- amorphous Ga2O3, reaction Ga-O + HBr → Ga-Br + H-O of one molecule with one Ga-O bond, at one 1.84 Å bond picked as typical, with the attacked Ga bonded to 4 O, and the leaving O to 3 Ga at angles of 114° and 114° to the bond: r2SCAN+rVV10 (remark: a learned potential made the glass; the molecule falls apart with no barrier; the attacked bond doesn't fully break) calculated band gap E_g of the simulation cell (Γ point, product) 2.16 eV
- (Al, Si)-codoped ZrO2 in the antipolar Pbca structure (6.25% and 3.12% cation substitution, respectively, with compensating vacancies at 1.56% of O sites), stress-free, one quasi-random Zr29Al2SiO63 cell: r²SCAN (remark: not checked against measurements) calculated band gap (counting any defect levels) 4.02 eV
- amorphous In-Ga-Zn oxide (In:Ga:Zn = 2:1:2), In atom (bonded to 6 O; 3.75 Å from the defect) at an O vacancy (charge +2; the missing O was bonded to 2 In and 1 Ga; nearest metals Ga at 2.0 Å, In at 2.2 Å, In at 2.5 Å, Ga at 3.3 Å and Zn at 3.6 Å): r²SCAN (remark: such values missed their lab check, which had only other elements; a learned potential made the glass; includes a lasting rearrangement of the glass) indium-115 quadrupolar coupling C_Q 93 MHz, quadrupole asymmetry parameter η 0.36
- wet chemical oxidation of the Si-Si bond of SiH(SiH3)2-SiH3 (Si cluster model) with aqueous H2O2, no further explicit waters, etchant at 1 mol/L, one-step oxidation: LC-ωPBE-D3(BJ)/SMD//B3LYP-D4 (remark: this method missed its lab check) G_rel of the reactant complex (RC) at 25 °C, with the infinitely separated reactants set to zero 24.7 kJ/mol, activation Gibbs energy ΔG‡ with respect to separated reactants, 2 Si–O bonds forming as Si–Si and O–O bonds break, 25 °C 176.1 kJ/mol, product-complex free energy at 25 °C, referenced to the free reactants -452.3 kJ/mol
- aqueous-phase B–O bond breaking in the B(OH)F-OSi(OH)3 borosilicate-glass cluster model by HF and HCl, 3 further explicit waters, etchant at 1 mol/L, its parts already together, associative path: ωB97M-V/SMD//B3LYP-D4 (remark: this method missed its lab check; rough, as its top isn't a saddle) Δ‡G at 25 °C (greatest increase from the reactants or any preceding local minimum, counting those off the path) 35.4 kJ/mol, log10 of the pseudo-first-order Eyring rate constant per bond in s⁻¹ at 25 °C and 1 mol/L preassociated etchant 6.6
- clean TiN(100) slab, F atom (bonded to C) of intact adsorbed CF, coverage 0.86 per nm²: r2SCAN ΔSCF on r2SCAN+rVV10 geometries (remark: not checked against measurements; at best metastable, as a reacted form is lower) F 1s BE shift (after adding the work function of the surface without adsorbates, reference: F attached to H in HF vapor) -6.07 eV, F 1s BE shift, initial-state part (adsorbate-free surface WF added, reference: F bonded to H in gas-phase HF) -1.00 eV, F 1s BE shift due to final-state effects, referenced to F bound to H in HF vapor (WF of the adsorbate-free surface added to the BE) -5.07 eV
- hexagonal GaN, (V_Ga + Ca_Ga) complex, net spin 1 μB at charge -1 and 2 μB at charge -2, in a metastable form at charge -2: HSE (remark: one charge is never the lowest (negative U); the pair isn't bound at some charges; from an extrapolated curve; such values missed their lab check) E(q = -2, R_eq of q = -1) − E(q = -2, R_eq of q = -2) 1.01 eV, HR factor, q = -2, starting at the q = -1 geometry 33
- C substituting for an outer N atom in free-standing monolayer WSi2N4: HSE (remark: a carrier spreads over the cell; such sites, shapes and spins missed their lab check) spin magnetic moment per supercell, charge state 0 1 μB, d_min(C–Si) in charge state 0 1.76 Å, net atomic charge of C from Bader analysis, charge state 0 -2.82 e
- bare cubic TaN(100), distorted, surface N atom (bonded to 5 Ta, and to Si of the adsorbate; 0.6 Å below the adsorbate-free surface's top heavy atom) beside intact adsorbed SiH2(NHtBu)2, coverage 0.65 per nm²: RPBE ΔSCF on r2SCAN+rVV10 geometries (remark: its lab check passed, but had no case like this; the thin slab distorts; the surface is metastable, as it has a lower form; the slab is probably too thin, so it may be 0.4 eV off) N 1s core-level binding energy relative to E_F (calibrated against one experimental peak) 398.10 eV, XPS chemical shift of N 1s from the substrate component -0.35 eV
- rutile (TiO2), point defect Mn_Ti, charge +1, spin 2, about C1 symmetry, nucleus: O with 1 Mn at 1.89 Å and 2 Ti at 1.92 to 2.05 Å, 1.89 Å from the atom with the most spin, mean of 4 alike: r2SCAN on HSE06 geometries (remark: a lower, rearranged state exists; in a test radical the isotropic part was over 25% off the all-electron value) ¹⁷O Fermi contact term -2.77 MHz, ¹⁷O dipolar hyperfine coupling T (A∥ = a_iso + 2T) 2.89 MHz
- a CuInP2S6-type monolayer of CuYP2S6, in a form with no polar shift, on its own relaxed lattice: r²SCAN (remark: not checked against measurements) E − E_polar 219.45 meV per 10-atom cell
- Hf(NH2)I3(a) → Hf(NH2)I2(a) + I(a) on HfN(100)-Hf/N: r2SCAN+rVV10//rev-vdW-DF2 (remark: the same calculation in rev-vdW-DF2 missed its lab check) activation energy from the adsorbed reactant 0.54 eV
- initially unpassivated niobium (110) surface with bromine adsorbed to an areal density of 6.5 atoms/nm², reaction 1/2 Br2(g) → Br(surface), 0.92 nm² cell: RPBE//r2SCAN+rVV10 (remark: r2SCAN+rVV10 missed its lab check) cumulative average reaction energy up to this coverage, starting from zero -2.56 eV, mean reaction energy between 4.3 nm⁻² and this coverage -2.33 eV
- WOCl4 adsorbed on bare CoSi2(111), ending in a Si-Co-Si trilayer, coverage 0.91 per nm², intact: rev-vdW-DF2 (remark: partly dissociated, with a bond stretched by over 18%; at best metastable, as a reacted form is lower in r2SCAN+rVV10) shortest interfacial W-Si bond, adsorbate W to substrate Si 2.53 Å
- Rh(CH2CHCH2)3* + O* → Rh(CH2CHCH2)2(CH2CHCH)* + OH* on Rh(211) (7.9 O/nm² precoverage), 1.78 nm² cell: r2SCAN+rVV10//rev-vdW-DF2 (remark: the same calculation in rev-vdW-DF2 missed its lab check on clean surfaces' barriers; the barrier may be far too high, as the path may not begin at the reactant's lowest pose; the layer rearranges into a higher form than its reference, and a lower one may exist; the slab's lower magnetic state isn't used; it binds differently on the clean surface; the clean surface's cell may differ in width) transition-state destabilization relative to the clean surface, both energies referenced to the gas (positive = less stable) 3.34 eV
- rearranged form of bare monoclinic HfO2(001), then modified (O replaced by 2 Br: 0.9 per nm²), recoil ejection of Hf from the surface, kick along the outward normal to the Hf atom, which has 5 Hf-O and 1 Hf-Br bonds to the surface and lies 1.92 Å below the highest atom, 1.06 nm² cell at 0 K, one trajectory after a recoil of 14.96 eV: r2SCAN molecular dynamics (remark: may be off, as the trajectory didn't conserve energy well) off-normal angle of the HfO2 trajectory as it gets clear of the surface 35 degrees, lateral kinetic energy of HfO2 as it clears the surface 0.36 eV, ro-vibrational KE of HfO2 upon detachment from the surface 1.14 eV, substrate kinetic energy as HfO2 escapes from the surface 1.95 eV, largest displacement of any substrate atom when the HfO2 fragment breaks free of the surface 2.04 Å
- bare Mo(110), C atom (bonded to 3 H and C; one of 2 alike) of intact adsorbed SiMe3(NEt2), coverage 0.89 per nm²: RPBE ΔSCF on r2SCAN+rVV10 geometries (remark: not checked against measurements; the hole is probably overscreened in this small cell; a charge-transfer final state, so the main line may lie higher) core-level C 1s binding-energy shift (relative to C bonded to 3 H and C in gaseous SiMe3(NEt2), after adding the adsorbate-free surface's work function) -0.19 eV
- zinc blende GaAs, point defect Mn_Ga, charge -1, spin 5/2, about Td symmetry, nucleus: As with 4 Ga at 2.44 to 2.45 Å, 6.2 Å from the atom with the most spin, mean of 12 alike: HSE (remark: the isotropic part lacks core polarization; in a test radical the isotropic part was over 25% off the all-electron value) Fermi contact hyperfine constant of ⁷⁵As 3.64 MHz, ⁷⁵As dipolar hyperfine coupling A_dip (A∥ = A_iso + 2A_dip) 0.41 MHz
- amorphous In-Ga-O with In:Ga = 1:5, O atom (bonded to 1 In and 2 Ga; 2.43 Å from the defect) at an O vacancy with two H 3.9 and 4.1 Å away (charge 0; as two H on metals; the missing O was bonded to 3 Ga; the metals nearest to the vacant site are Ga at 2.1 Å, Ga at 2.1 Å, Ga at 2.8 Å, Ga at 2.9 Å and Ga at 2.9 Å): LAK on r2SCAN geometries (remark: such values missed their lab check; a learned potential made the glass; includes a lasting rearrangement of the glass) ¹⁷O C_Q 5.92 MHz
- amorphous Ga-Zn-O with Ga:Zn = 1:2, Zn atom (neighbours O at 1.99, 2.00 and 2.02 Å; H at 1.61 Å; nearest metal Zn at 2.70 Å; 1.61 Å from the defect) at interstitial H (charge -1; as H on metal; nearest metals Zn at 1.6 Å, Zn at 1.7 Å, Zn at 2.9 Å, Zn at 3.1 Å and Ga at 3.2 Å): r²SCAN (remark: not checked against measurements; a learned potential made the glass; usually not the lowest form at this charge; without the cell's charged background, about 0.2 eV higher per unit of positive charge; with the core hole its sign may differ) initial-state Zn 1s core-level binding energy shift relative to the Zn average in the defect-free film 0.36 eV, Zn 1s binding energy shift in the initial-state approximation, relative to the same atom without the defect 0.17 eV
- near-interface oxygen vacancy in a-HfO2/a-Al2O3, 0.1 Å into the amorphous Al2O3 from interface 1, at a site bonded to 1 Al + 2 Hf: HSE (remark: one site in one model) net spin moment, q = +1 1 μB, d_min(Hf–Hf) across the vacancy, q = +1 3.19 Å, largest atomic Hirshfeld spin population, on Al, charge state +1 0.30 μB
- unmodified TiC (100) surface, ordered monolayer of the amine C4H11N (R-NH2 → RNH2*, R = butyl), 5.36 molecules per nm², 1 per cell: rev-vdW-DF2 (remark: this kind of calculation missed its lab check; such tilts were far too large) off-normal tilt of the molecular chains 23 degrees
- the transition state of the gas-phase ligand exchange NbI5 + SiCl4 → NbClI4 + SiCl3I, singlet path: ωB97X-D3(BJ) length of the Nb-I bond being cleaved 2.82 Å, Nb-I Mayer bond order (breaking bond) 0.77, length of the Si-Cl bond being cleaved 2.26 Å, Si-Cl Mayer bond order (breaking bond) 0.75, forming Nb–Cl bond length 2.61 Å, Mayer bond order of the forming Nb-Cl bond 0.56
- Cu2O (No. 224), (H_i + Na_Cu) complex, charge +1, C1 symmetry, local vibrational mode: the 5th highest of 6, mostly of atoms other than the defect's H, in a phonon gap: r²SCAN (remark: its lab check passed, but had no case like this; the structure may be metastable in r2SCAN) deuterium isotopic shift Δν in the harmonic approximation (D substituted for the defect H) -17.1 cm-1, harmonic isotopic frequency ratio ω_H/ω_D (D substituted for the H atom of the defect) 1.042, harmonic isotopic shift on replacing ¹⁶O with ¹⁸O at a site 0.98 Å from the defect's H -16.6 cm-1
- the gas-phase dissociative electron attachment e⁻ + V(tBu)Cl3 → V(tBu)Cl2⁻ (rearranged) + Cl: B2GP-PLYP-D3(BJ)//ωB97X-D3(BJ) (remark: not checked against measurements; spin-contaminated) thermochemical reaction threshold ΔE(0 K) 1.28 eV
- 3C-SiC (F-43m), Mn on Si's site, 3C polytype, charge +1, spin 1, about Td symmetry, nucleus: Si with 4 C at 1.88 to 1.91 Å, 3.1 Å from the atom with the most spin, mean of 12 alike: PBEsol on HSE06 geometries (remark: may be spin-contaminated) atomic spin population (Voronoi partitioning) 0.012 electrons
- hydroxyl-covered monoclinic ZrO2(-111) with a bridging OH density of 4.5 × 10¹⁴ cm⁻², Si atom (in ClH2Si; bonded to 2 H and Cl, and to 2 O of the surface) of the adsorbed product of the step O-H* + SiH2Cl2 → O-SiH2Cl* + HCl, coverage 0.75 per nm²: r2SCAN ΔSCF on r2SCAN+rVV10 geometries (remark: its lab check passed, but had no case like this; the product may have lower forms) Si 2p3/2 BE (vs. E_vac of the adsorbate-free surface, one-point calibration to experiment) 106.15 eV
- InGaZnO4 (No. 10), (V_In + Si_Ga) complex, with its cations ordered, on the In site with 6 O neighbours at a mean 2.19 Å, net spin 1 μB at charge -1 and 0 μB at charge -2: DD-r2SCAN (remark: such values missed their lab check) full width at half maximum of the emission band at 0 K for electron capture at charge -1 0.52 eV, emission bandwidth at 0 K for hole capture by a center of charge -2 0.47 eV
- RhCl(CO)2* → RhCl(CO)* + CO* on the Al/Rh-terminated RhAl(110) surface with 15.8 preadsorbed Al atoms/nm², 1.01 nm² cell: harmonic transition-state theory on rev-vdW-DF2 (remark: this method missed its lab check on clean surfaces' barriers; the surface itself rearranges; a bond is so stretched that an adsorbate may be little more than its pieces; an adsorbed state may be short-lived; it may split as it lands; the barrier may be far too high, as the path may not begin at the reactant's lowest pose; the saddle has no imaginary mode on a rigid slab; may be too fast, as any rise to the separated fragments isn't counted) lg(k_fwd/s⁻¹) at 200 °C 10.4, lg(k_fwd/s⁻¹) at 300 °C 10.7, lg(k_fwd/s⁻¹) at 400 °C 10.9
- Ru (No. 194), Ta_Ru-C_i pair, 96-site supercell, 4.55 Å apart, sharing 1 host neighbour, C beside 6 Ru: PBEsol on rescaled r2SCAN geometries (remark: not checked against measurements; may not be converged with the k-mesh) E_bind (> 0 attractive, < 0 repulsive) -0.001 eV
- interstitial O near the interface of Al2O3 on GaN(0001), 0.1 Å into the amorphous Al2O3 from interface 2, the N face, (000-1), of GaN against Al2O3, bonded to 3 Al at charge 0, bonded to 3 Al at charge -2: HSE (remark: one site in one model; includes a wider rearrangement of the stack; the defect moves or rebonds away from this site; not converged with the cell's size; its depth differs with its charge; this method missed its lab check) effective correlation energy U_eff at charge state -1 -0.91 eV
- HfZrO4 (Pc), N on O's site next to Y on Hf's site, polar orthorhombic phase, Hf and Zr in alternate (001) planes, charge +3, spin 1/2, on the O site with 2 Hf and 1 Zr at a mean 2.11 Å, about C1 symmetry, nucleus: Zr with 6 O at 1.99 to 2.24 Å and 1 N at 2.26 Å, 2.26 Å from the atom with the most spin: HSE (remark: the isotropic part is numerically unsure by about 3 MHz; the isotropic part lacks core polarization) ⁹¹Zr Fermi contact term A_iso 12.0 MHz